Calculated properties

According to rSCAN, WSi [P-6m2, #187] has a density of states within about 0.2 eV of the Fermi level of 0.302 states/eV per atom and a mean Fermi velocity of 5.093 10⁵ m/s.

According to GGA-PBEsol, Al₂GaB₃As₆ [P3m1, #156] has a formation energy of 0.02 eV/atom.

According to vdW-DF-cx, SnGeO2 [P4/nmm] has a lowest optical phonon at the zone centre (negative if imaginary) of 48.47 cm⁻¹.

According to HSE, InGaAl2O6 [Cm] (-3% biaxial strain in the (010) plane, other dimensions held) has a computed smallest direct gap of 5.298 eV.